Within rVV10, Bi2In2Te3S3 (space group Pm) is found to have an excess enthalpy over a mechanical mixture of R3m BiInS3 and R3m BiInTe3 of 36.05 meV atom⁻¹.